First-principles data

crystal & space group & system & method & remark & formation energy [eV/atom] \\
\hline
titanium tantalum molybdenum carbide (Ti2TaMoC3) & P-1 & P-1 order with 60% unlike pairs & r2SCAN meta-GGA & - & -0.8 \\
Sn6Ge3Si5 & R3m & - & r2SCAN meta-GGA & - & 0.1 \\
lead nickel oxide (Pb3Ni2O5) & Cmmm & - & BEEF-vdW & doubtful: it includes the strain energy of another functional's geometry & -0.9 \\
lanthanum aluminum silicide (LaAlSi2) & P-3m1 & - & MACE-MPA-0 (machine-learned potential) & - & -0.5 \\